Simulation summary

Q: What does HSE06 give for AlGaInSb3 [Cm, #8] (+3% strain along [001], no Poisson relaxation)?
A: The calculated band gap is 0.76 eV.

Q: What does HSE06 give for CuAl3W10Ti2 [Fmm2, #42] (under biaxial strain of +3% in the (001) plane)?
A: The calculated band gap is 0.00 eV.

Q: What does HSE06 give for MgLi2SiS2Se2 [P1]?
A: The calculated band gap is 3.85 eV.

Task: estimate the PBEsol result for ZrLiCsF6 [P312, #149] (under biaxial strain of -1.5% in the (0001) plane).
Answer: calculated band gap 7.03 eV